Computed values

| Crystal | Space group | lab value | Theory | Remark | Polycrystalline longitudinal sound velocity [km/s] | Aggregate shear-wave velocity VS [km/s] | Debye temperature derived from elastic moduli [K] |
|---|---|---|---|---|---|---|---|
| gallium aluminum indium nitride Ga3Al2InN6 | #157 | - | SevenNet-l3i5 (machine-learned potential) | - | 7.314 | 4.083 | 592.2 |
| intermetallic CoIr | #123 | - | DFT-PBEsol | - | 5.775 | 3.317 | 477.1 |
| K2AlInTe4 | I-42m | - | PBE+D3(BJ) | - | 2.978 | 1.756 | 181.8 |
| In4Sb2AsP | #111 | - | PET-OMat-S (machine-learned potential) | - | 3.710 | 2.050 | 213.9 |
| InGa3SbP3 | R3m | - | PBEsol+D3(BJ)-ATM | - | 5.068 | 2.822 | 330.2 |
| ordered Sn0.5Ge0.5 | #216 | - | PET-OMat-S (machine-learned potential) | - | 3.868 | 2.256 | 239.8 |
| delta-TiN | - | longitudinal speed of sound = 9.4 km/s (Brillouin scattering), transverse speed of sound = 5.72 km/s (Brillouin scattering), Debye temperature = 636 K (rock-salt (B1)) | PET-OMAD-S (machine-learned potential) | - | 9.546 | 5.481 | 862.5 |
| potassium thallium chloride K3TlCl4 | #221 | - | DFT-PBE | - | 3.140 | 1.726 | 178.4 |
| AlIn5P2As3Sb | #1 | - | DFT-PBE | - | 4.215 | 2.337 | 254.0 |
| InGa2Al3As4P2 | #1 | - | PET-OMAD-S (machine-learned potential) | - | 5.220 | 2.893 | 338.5 |
| zinc-blende InAs | F-43m | longitudinal speed of sound = 4.28 km/s, transverse speed of sound = 2.35 km/s, Debye temperature = 249 K (bulk value) | optB88-vdW | doubtful | 3.672 | 1.805 | 194.2 |
| magnesium cadmium zinc oxide MgCdZn2O4 | #121 | - | WC | - | 5.689 | 2.401 | 344.5 |